Al<sub>2</sub>Ga<sub>4</sub>P<sub>5</sub>Sb (P3m1) by HSE06 hybrid DFT -> conduction-band effective mass 0.19 mₑ
Ca<sub>2</sub>C<sub>3</sub> (calcium carbide) (Pnnm) by r2SCAN meta-GGA -> conduction-band effective mass 0.71 mₑ
ordered Mg<sub>0.25</sub>Cd<sub>0.5</sub>Hg<sub>0.25</sub>S (P3m1) by r2SCAN-L -> conduction-band effective mass 0.15 mₑ
K2MgPbTe4 (I-42m) by WC (remark: doubtful: the gap is so narrow that the bands may be inverted) -> conduction-band effective mass 0.30 mₑ
YSc<sub>2</sub>Al<sub>3</sub>N<sub>6</sub> (yttrium scandium aluminum nitride) (P-3m1) by r2SCAN+rVV10 -> conduction-band effective mass 0.36 mₑ
ordered Mg<sub>0.5</sub>Zn<sub>0.5</sub>O (R3m), (0001) biaxial strain, ε = +2% by DFT-LDA -> conduction-band effective mass 0.24 mₑ
Al4BP5 (R3m) by r2SCAN meta-GGA -> conduction-band effective mass 0.21 mₑ
NaAgF<sub>2</sub> (sodium silver fluoride) (P6<sub>3</sub>/mmc) by TASK -> conduction-band effective mass 0.72 mₑ
ordered Cd<sub>0.5</sub>Hg<sub>0.25</sub>Zn<sub>0.25</sub>Te (R3m) by DFT (PBEsol) (remark: doubtful: the gap is so narrow that the bands may be inverted) -> conduction-band effective mass 0.03 mₑ
YRhTe (yttrium rhodium telluride) (F-43m) by DFT (PBEsol) -> conduction-band effective mass 0.12 mₑ
ordered Sr<sub>0.5</sub>Ca<sub>0.5</sub>Sc<sub>2</sub>O<sub>4</sub> (F-43m) by MS1 -> conduction-band effective mass 0.92 mₑ
SrLiSb (strontium lithium antimonide) (P-6m2) by DFT (PBEsol) -> conduction-band effective mass 0.61 mₑ
ordered HgSn<sub>0.5</sub>Si<sub>0.5</sub>P<sub>2</sub> (I-4) by DFT (PBEsol) -> conduction-band effective mass 0.04 mₑ
Zn2Ge2P3As (C2) by r2SCAN meta-GGA (remark: doubtful) -> conduction-band effective mass 0.23 mₑ
KInSe<sub>2</sub> (potassium indium selenide) (I-4m2) by r2SCAN meta-GGA -> conduction-band effective mass 0.20 mₑ
YNa<sub>2</sub>SbSe<sub>4</sub> (P2/m) by TASK -> conduction-band effective mass 0.36 mₑ
MgP<sub>2</sub> (magnesium phosphide) (I4<sub>1</sub>22) by DFT (PBEsol) -> conduction-band effective mass 0.19 mₑ
ordered Mg<sub>0.5</sub>Cd<sub>0.5</sub>HOF (Pm) by r2SCAN+D3(BJ)-ATM -> conduction-band effective mass 0.45 mₑ
CaGeAs<sub>2</sub>O<sub>8</sub> (C2/m) by r2SCAN+D3(BJ) -> conduction-band effective mass 0.45 mₑ
Ba<sub>3</sub>Lu<sub>2</sub>O<sub>6</sub> (barium lutetium oxide) (I4/mmm) by r2SCAN meta-GGA -> conduction-band effective mass 1.13 mₑ
Zn2TeSe (Cm) by HSE12 -> conduction-band effective mass 0.19 mₑ
Li2CrInO4 (C2/m) by r2SCAN meta-GGA -> conduction-band effective mass 0.55 mₑ
SrCaSn (F-43m) by r2SCAN meta-GGA -> conduction-band effective mass 0.48 mₑ
NaSbO<sub>2</sub> (C2/c) by optB88-vdW -> conduction-band effective mass 0.43 mₑ